We ran DFT-HSE06 on RbB3O5 in P212121 and found that its theoretical smallest direct band-gap energy Eg,dir is 7.34 eV and its theoretical E_gap with SO coupling is 7.33 eV. When ZrCrS2Br2 in Pmm2 is calculated with r²SCAN+rVV10, the minimum chromium–sulfur bond distance d_min is 2.46 angstrom, the minimum zirconium–sulfur bond distance d_min is 2.51 angstrom, the minimum chromium–bromine bond distance d_min is 2.53 angstrom and the minimum zirconium–bromine bond distance d_min is 2.71 angstrom. We ran r²SCAN+rVV10 on CsLaCdSe3 in Cmcm and found that its Cs 5p electron count per atom (filled states) is 6.0, its band center ε_5p − E_VBM of occupied Cs states is -7.62 eV, its La 5d electron count per atom (filled states) is 1.8, its La 4f electron count per atom (filled states) is 0.2, its band center ε_4f − E_VBM of occupied La states is -0.67 eV and its Cd 4d electron count per atom (filled states) is 10. We ran DFT-r2SCAN on Cs3PO4 in Pnma and found that its shear modulus μ is 13.2 GPa, its Young's modulus is 34.7 GPa, its lateral contraction ratio ν is 0.32, its density is 4.63 g/cm^3, its bulk modulus B is 31.2 GPa and its A^U is 0.28. We ran r²SCAN + SOC on K3LuSb2O6 in P-3m1 and found that its VB spin splitting is 0.00 meV, its valence-band spin-splitting constant is 0.00 eV Å, its spin-splitting energy ΔE (CB) is 0.00 meV and its linear spin-splitting coefficient of the conduction band is 0.00 eV Å. We ran DFT-r2SCAN on CoV3Zr2 in R-3m and found that its interband part of Im ε(ω) at a photon energy of 3 eV is 21 and its interband part of Im ε(ω) at a photon energy of 5 eV is 11. We ran DFT-r2SCAN on GaRhMg in I4mm and found that its reflectivity at 450 nm is 44 %, its reflectivity at 550 nm is 43 %, its reflectivity at 633 nm is 46 % and its reflectivity at 650 nm is 47 %. When GeN2H4F2 in C2/m is calculated with r²SCAN+rVV10, the me* along b is 0.30 mₑ, the electron mass 11° off the [101] direction is 0.47 mₑ and the conduction-band effective mass at 23° from the c axis is 0.58 mₑ.